When the (100) surface of BaLaSi2 (space group Cmcm) (ending in BaLaSi2 over BaLaSi2) is calculated with r²SCAN, the surface energy is 0.99 J/m². We ran r²SCAN on the (10-1) WSiO5 surface (space group #15) (terminated by a half-occupied layer of SiO, with O beneath) and found that its surface energy is 0.81 J/m². We ran HSE on Ar hopping between interstitial positions in ordered crystalline InGaZnO4 (neutral charge state) and found that its migration energy along [0 1 0] is 0.56 eV. We ran HSE on the (101) AgCd2InS4 surface (space group #121) (terminated by a half-occupied layer of Ag, with S beneath, from the bulk band edges) and found that its valence band maximum below the vacuum level is 6.46 eV. When a randomly substituted solid solution of Y0.1Sc0.9VO4 (space group #88) is calculated with r²SCAN, the E_form is -3.13 eV per atom. When the (10-11) surface of Sr3CoIrO6 (space group R-3c) (ending in Sr over O, from the bulk band edges) is calculated with r²SCAN, the electron affinity (EA) is 2.91 eV. When V_{Ge} in PdGeO4 (space group #12) is calculated with r2SCAN+rVV10 with HSE06 band edges, the emission bandwidth at 300 K for hole capture by a center of charge -1 is 0.35 eV. When the (001) surface of InGaN2 (space group I-42d) (ending in half a plane of N over InGa, from the bulk band edges) is calculated with r²SCAN, the valence band maximum below the vacuum level is 6.10 eV. When the (21-31) Y6ZrO12 surface (space group #148) (terminated by O (out of 3 O), with 3 O and O beneath, from the bulk band edges) is calculated with HSE, the electron affinity (EA) is 5.31 eV. We ran HSE on N_{O} in SnTaO3 (space group #5) (on the 4c site with fractional coordinates (0.14, 0.03, 0.33)) and found that its transition level ε(0/+1) measured from the VBM is 0.06 eV and its donor ionization energy (0/+1) is 0.00 eV. When Ba hopping between interstitial positions in Ba12RhPd5 (space group #12) (path: the easiest) is calculated with r2SCAN+rVV10 on a learned potential's paths, the migration barrier is 0.49 eV. We ran r2SCAN with HSE06 band edges on Al_{Be} in CdBeS2 (space group #33) (remark: further charges may be stable) and found that its transition level ε(-1/+1) measured from the VBM is 3.52 eV and its transition level ε(-1/+1) measured down from the CBM is 0.08 eV.